With HSE06, we obtain for InCuZr (P6$_{3}$mc, #186) (lattice parameters set to ZrAuIn values) a calculated band gap of 0.00 eV.